Calculated properties

With rev-vdW-DF2, we obtain for LiH4WNS4 (#82) (remark: without LO-TO splitting) a highest optical phonon frequency at Γ of 3246 cm^-1. Calculations on In2Ga2STe3 (#156) (+1.5% biaxial strain in the (0001) plane) with r2SCAN+D3(BJ) (remark: without LO-TO splitting) yield a highest optical phonon frequency at Γ of 282 cm^-1. With r2SCAN, we obtain for BaGa2SeSTe2 (#40) a direction-averaged optical dielectric constant of 6.037 and a static refractive index n(0) averaged over directions of 2.457. With r2SCAN, we obtain for Au4Li (#139) a ρph(300 K) in the ab plane of 3.343 micro-ohm cm, an e-ph resistivity at 300 K (I ∥ c) of 11.35 micro-ohm cm, an EPC constant λ of 0.283 and a mean free path of electrons at 300 K of 23.22 nm. Calculations on BaMgZrSe4 (#125) with HSE06 yield a theoretical smallest valence-to-conduction band gap at the same k-point of 3.346 eV. Calculations on B2Al4AsSb5 (#156) with PET-OMAD-S (machine-learned potential) yield a cell volume per atom of 24.2 Å^3/atom. Calculations on LiGaGe (#216) (on the lattice of LiAlGe) with r2SCAN yield a theoretical bandgap energy of 0.32 eV. With LDA, we obtain for CaCsSCl (#160) an elastic modulus C33 of 74.00 GPa, an elastic modulus C44 of 19.29 GPa, a Hill-averaged Poisson ratio of 0.305, a polycrystalline longitudinal elastic wave velocity vl of 4.103 km s⁻¹, a shear sound speed (polycrystalline) of 2.172 km s⁻¹ and a Debye temperature from elastic wave velocities of 238.1 K. With WC, we obtain for LaYO2F2 (#99) (remark: doubtful: it includes the strain energy of another functional's geometry) a mixing enthalpy with respect to P4/nmm YOF and P4/nmm LaOF of 25.75 meV/atom. Calculations on Zr2AlC (R3m) with r2SCAN+SOC (remark: doubtful: it includes the strain energy of another functional's geometry) yield a ΔHf of -0.75 eV atom⁻¹. Calculations on Ba2La2O2S3 (#12) (on the lattice of Sr2La2O2S3) with r2SCAN (remark: without LO-TO splitting) yield a highest optical phonon frequency at Γ of 518 cm^-1. Calculations on InCrO2 (#166) (+1.5% biaxial strain in the (11-20) plane, other dimensions held) with optB88-vdW (remark: doubtful) yield a spin polarization near the Fermi level of 63.91 %. Calculations on L12 HfIr3 (+0.75% shear strain between [001] and [110]) with TPSS yield a DOS within ~0.2 eV of EF of 0.683 states/eV per atom and a mean Fermi speed of 4.935 10⁵ m/s. Calculations on V2MoCr (#225) with LAK yield a theoretical bandgap energy of 0.00 eV. With PBEsol, we obtain for Nb5Mo (Cmmm) (-1.2% uniaxial strain along [010]) a cell volume per atom of 17.1 Å^3/atom. Calculations on AgIn3P2Se2 (#115) with LDA yield a GH of 19.85 GPa, an aggregate Young's modulus Y (VRH) of 53.94 GPa, an elastic modulus C11 of 97.83 GPa, an elastic modulus C12 of 36.99 GPa, an elastic modulus C13 of 54.68 GPa and an elastic modulus C33 of 84.40 GPa. Calculations on BaCu2GeSe4 (I222) (+1.5% biaxial strain in the (001) plane, other dimensions held) with r2SCAN yield a nearest-neighbor distance averaged over all atoms of 2.458 Å, a shortest Ge nearest-neighbour distance of 2.389 Å and a longest Ge–neighbour distance in the first coordination sphere of 2.389 Å. Calculations on SrCaAuAs (F-43m) with GW (G0W0 from HSE06) yield a theoretical bandgap energy of 0.81 eV. With optB88-vdW+SOC, we obtain for TiIrCoIn (#216) (on the lattice of ScIrCoIn) a theoretical bandgap energy of 0.00 eV. With PBEsol, we obtain for Ca3BrCl5 (#38) a me* of 0.92 mₑ. Calculations on Li6ZrSn (Amm2) with GAM yield a cell volume per atom of 19.7 Å^3/atom. With HSE06, we obtain for MgZnZrTiN4 (#10) (remark: doubtful: the cell and its end members may not have kept one structure) a mixing enthalpy with respect to P2/m Mg2ZrTiN4 and P2/m Zn2ZrTiN4 of -9.790 meV/atom. With PBEsol, we obtain for W2SeO5 (#139) a cell volume per atom of 15.6 Å^3/atom. With optB88-vdW, we obtain for SnGe8Si3 (#156) (remark: without LO-TO splitting) a highest optical phonon frequency at Γ of 371 cm^-1. With PBEsol, we obtain for CuIn2PS2 (#119) a GH of 27.48 GPa, an aggregate Young's modulus Y (VRH) of 73.13 GPa, an elastic modulus C11 of 121.5 GPa, an elastic modulus C12 of 36.86 GPa, an elastic modulus C13 of 59.97 GPa and an elastic modulus C33 of 91.52 GPa. With r2SCAN, we obtain for CuPt-type InAlP2 (+2% uniaxial strain along [0001], other dimensions held) a nearest-neighbor distance averaged over all atoms of 2.430 Å, a shortest In nearest-neighbour distance of 2.520 Å and a longest In–neighbour distance in the first coordination sphere of 2.591 Å. With r2SCAN, we obtain for Sn2HfSiO8 (#65) a ΔHf of -2.56 eV atom⁻¹. With r2SCAN, we obtain for MgWS4 (#13) (-4.5% biaxial strain in the (100) plane, other dimensions held) an E_strained − E_unstrained of 49.52 meV/atom and a mean in-plane normal stress in the tension-positive convention of -9.500 GPa. Calculations on rock-salt PbTe (Fm-3m) (+3.6% uniaxial strain along [111], other dimensions held) with r2SCAN+rVV10 yield an E_strained − E_unstrained of 8.369 meV/atom and a uniaxial normal stress (compression negative) of 2.214 GPa. With HSE06, we obtain for Ba2ZnPb (Fm-3m) (remark: without LO-TO splitting) a highest optical phonon frequency at Γ of 83 cm^-1. With LAK, we obtain for Sr2ScTaO6 (P4/mmm) a me* of 0.65 mₑ. With PBEsol, we obtain for K2P2SO5 (#44) (remark: without LO-TO splitting) a highest optical phonon frequency at Γ of 1233 cm^-1.